Computed values

formula; space group; system; theory; remark; integrated spin magnetization in the atom's Voronoi volume [electrons]
beta-N4Si3; P6_3/m; P-P pair (P_Si–P_Si), charge -1, spin 1/2, about C1 symmetry, nucleus: P with 4 N at 1.54 to 1.70 Å, part of the defect, 4.57 Å from the atom with the most spin; HSE; this charge is never the stable one; 0.000
diamond cubic Si; Fd-3m; H-Fe pair (H_i–Fe_i), charge +2, spin 3/2, about Cs symmetry, nucleus: Si with 4 Si at 2.34 to 2.36 Å, 4.54 Å from the atom with the most spin; DD-PBE0 on HSE06 geometries; -; 0.014
4H-SiC; P63mc; interstitial Si, 4H polytype, charge -1, spin 1/2, about C1 symmetry, nucleus: Si with 2 C at 1.79 to 1.85 Å and 3 Si at 2.04 to 2.48 Å, part of the defect and with the most spin; DD-PBE0 on HSE06 geometries; this charge is never the stable one; 0.374
baddeleyite-type HfO2; -; H-F pair (H_i–F_O), charge -1, spin 1/2, on the O site with 3 Hf at a mean 2.08 Å, about C1 symmetry, nucleus: Hf with 6 O at 2.10 to 2.20 Å and 1 F at 2.19 Å, with the most spin; PBEsol on HSE06 geometries; this charge is never the stable one; 0.196